First-principles data

1. gaseous YH3, name: yttrium trihydride: binary-encounter-Bethe (BEB) theory on Hartree-Fock orbitals with an ωB97M-V threshold (remark: not checked against measurements; Hartree-Fock's electronic state may differ from DFT's) rate coefficient for ionization by electron impact (Maxwell–Boltzmann distribution, k_BT_e = 2 eV) 5e-16 m³/s, rate coefficient for ionization by electron impact (Maxwell–Boltzmann distribution, k_BT_e = 3 eV) 3.4e-15 m³/s, rate coefficient for ionization by electron impact (Maxwell–Boltzmann distribution, k_BT_e = 5 eV) 1.7e-14 m³/s, rate coefficient for ionization by electron impact (Maxwell–Boltzmann distribution, k_BT_e = 10 eV) 6.9e-14 m³/s
2. the reaction C2H4* → 2 CH2* on Si-terminated NbSi2(10-12): r2SCAN+rVV10//rev-vdW-DF2 (remark: not checked against measurements) energy of reaction with all species adsorbed separately -0.40 eV
3. non-crystalline SiO$_{2}$ with 4.1 surface OH groups per square nanometer, HfCl4 adsorbed on a full inhibitor layer of benzotriazole (bound by benzotriazole + OH* → C6H4N3* + H2O; 2.1 per nm²), less one molecule per cell,, at a gas pressure of 10 Pa, in a 1.45 nm² simulation cell: transition-state theory on rev-vdW-DF2//r2SCAN+rVV10 (remark: not checked against measurements; one patch of a glass that a learned potential made; the reference layer relaxed to a lower form; the slab has a lower form; with estimated vibrations) base-10 logarithm of the equilibrium fractional coverage of the intact adsorbate at 250 °C, without reactions -2.0
4. self-trapped holes (a peroxide at charge +2) in amorphous In-Ga-Zn oxide (In:Ga:Zn = 1:3:6), on atoms within a few Å of an O site at the top of the valence band, originally bonded to Ga at 1.86 Å, Zn at 1.92 Å, In at 2.11 Å: HISS (remark: a learned potential made the glass; not checked against measurements, and a related check on crystals missed; a single hole may be bound too weakly; one site in one model; a lower form of another sort isn't counted) effective U of the defect -0.31 eV
5. gas-phase EI fragmentation CH$_{2}$FO + e⁻ → [HCOF]⁺ + H + 2e⁻, parent molecule: fluoromethoxy radical: ωB97M-V//ωB97X-D3(BJ) (remark: not checked against measurements) thermodynamic threshold (T = 0 K) 12.65 eV
6. InGaZnO$_{4}$ in the amorphous phase, O atom (bonded to 3 In and 1 Zn; 3.56 Å from the defect) at an O vacancy holding two H (charge 0; as two H on metals; the missing O was bonded to 3 In and 1 Zn; nearest metals In at 1.8 Å, Zn at 2.0 Å, In at 2.2 Å, In at 2.6 Å and Ga at 3.5 Å): HSE06 on r2SCAN geometries (remark: such values missed their lab check; a learned potential made the glass; includes a lasting rearrangement of the glass) ¹⁷O NMR quadrupolar coupling parameter C_Q -1.93 MHz
7. unsupported 3-cation-layer HfO$_{2}$ (101) slab cleaved from the tetragonal P42/nmc phase, indexed with a = 3.6 Å, b = 3.6 Å, c = 5.2 Å, no adsorbates: r2SCAN+rVV10 (remark: not checked against measurements) surface energy σ (mean of both faces) 1.54 J/m², ΔE vs. bulk monoclinic (P21/c) 845.3 meV per cation, bulk energy of the parent phase with respect to monoclinic P21/c bulk 127.8 meV per cation, absolute electrostatic potential energy difference between the vacuum regions on either side of the slab 0.00 eV
8. clean W(110) surface, hexanethiol adsorbed, at a gas pressure of 10 Pa, in a 1.13 nm² simulation cell: transition-state theory on optB88-vdW//r2SCAN+rVV10 (remark: not checked against measurements) base-10 logarithm of the equilibrium fractional coverage of the intact adsorbate at 250 °C, without reactions 0.0
9. a 2-atom Sb cluster on Cu(111), lowest heaped or upright form: r2SCAN+rVV10 shortest Sb-Sb distance in the cluster 2.56 Å, distance to the nearest surface Cu atom 2.56 Å, net Bader charge of the cluster 0.00 e, net Hirshfeld spin moment of the cluster 0.6 μ_B, energy to detach the cluster from the support with its shape held frozen (positive if bound) 1.80 eV
10. Ti$_{2}$Ga$_{3}$ (P4/m, #83), at the r2SCAN equilibrium geometry: LAK mean Fermi velocity v$_{F}$ 4.25 ×10⁵ m/s
11. amorphous indium gallium zinc oxide with an atomic ratio of In:Ga:Zn = 3:1:1, O atom (bonded to 2 In and 1 Ga; 3.03 Å from the defect) at an O vacancy (charge 0; the missing O was bonded to 2 In and 2 Zn; nearest metals In at 1.8 Å, Zn at 2.0 Å, Zn at 2.1 Å, In at 2.4 Å and Zn at 3.2 Å): r2SCAN meta-GGA (remark: not checked against measurements; a learned potential made the glass; with the core hole its sign may differ) ΔE$_{B}$(O 1s, initial state) with respect to the pristine-film O average -0.12 eV, O 1s binding energy shift in the initial-state approximation, relative to the same atom without the defect -0.08 eV
12. product complex of the gas-phase abstraction Ni(tmeda)Cl2 + SiH3 → Ni(tmeda)Cl + SiH3Cl, doublet; tmeda: tetramethylethylenediamine: ωB97X-V length of the extra nickel-silicon bond connecting the two reaction partners 2.51 Å, MBO(Ni–Si) for the additional bond between reactants 1 and 2 0.31, length of the extra nickel-hydrogen bond connecting the two reaction partners 1.71 Å, MBO(Ni–H) for the additional bond between reactants 1 and 2 0.28, length of the extra chlorine-silicon bond connecting the two reaction partners 2.74 Å, MBO(Cl–Si) for the additional bond between reactants 1 and 2 0.29
13. CuBi (Pmma, #51), r2SCAN-relaxed structure, b < a < c: r2SCAN + Boltzmann transport with a constant relaxation time (remark: this method missed its lab check on Hall coefficients for a constant mean free path; without dispersion, so weakly bound layers or chains may lie too far apart; so anisotropic that a polycrystal's value can lie far from the mean) initial slope dρ_H/dB of the ordinary Hall resistivity for B ∥ a at 295 K (negative if electron-like) 3.15 ×10⁻¹⁰ m³/C, low-field ordinary Hall constant at 295 K for a field applied along the b direction (positive if hole-like) -7.84 ×10⁻¹⁰ m³/C, 295 K low-field ordinary Hall coefficient (B along c, electrons negative, holes positive) 0.850 ×10⁻¹⁰ m³/C, orientationally averaged weak-field ordinary Hall coefficient at 295 K -1.28 ×10⁻¹⁰ m³/C
14. an O vacancy with added H near the interface of amorphous Al2O3 on amorphous InGaZnO4, 2.0 Å into the amorphous Al2O3 from interface 2: HISS (remark: one site in one model; a lower structure may be missing; the passivant doesn't stay bonded at the defect; a nearby site is lower; a lower state of another sort isn't counted; includes a wider rearrangement of the stack; not checked against measurements) energy change on passivation, atoms exchanged with H$_{2}$ molecules, Fermi level at midgap of amorphous InGaZnO$_{4}$ (negative if exothermic) -1.86 eV
15. gas-phase reaction Ge(NH2)2(NMe2)2 → Ge(NH2)(NMe2)2 + NH2: ωB97M(2)//PBE0-D3(BJ) (remark: not checked against measurements) BDE_298 369.4 kJ mol⁻¹
16. gas-phase ionizing electron–TiH$_{3}$Cl collision yielding Cl + TiH$_{3}$⁺ + 2e with the ion in a rearranged structure: r2SCAN-D4//ωB97X-D3(BJ) (remark: not checked against measurements) thermodynamic threshold (T = 0 K) 11.89 eV